Formula & Case & Method & Remark & Result \\
\hline
slab of GaN(0001) passivated with OH on ¾ of its uppermost Ga atoms and H₂O on the remaining ¼, at an added HF coverage of 1.9 per nm² & cell area 1.05 nm² & r²SCAN+rVV10 & from a provisional projection; the polar slab has an unscreened field; the starting surface has a lower form & pre-modification mean ICOHP of the back bonds to N that survive, at surface Ga that becomes bonded to 1 added F -5.60 eV; ⟨ICOHP⟩ of intact Ga–N backbonds, after modification, surface Ga with 1 added F -5.80 eV \\
β-Si₃N₄(0001) with 6.0 NH₂ and 6.0 NH per nm², after F-for-NH₂ exchange at 4.0 per nm² & cell area 1.50 nm² & r²SCAN+rVV10 & from a provisional projection & pre-modification mean ICOHP of the back bonds to N that survive, at surface Si that becomes bonded to 1 added F -8.21 eV; ⟨ICOHP⟩ of intact Si–N backbonds, after modification, surface Si with 1 added F -8.42 eV \\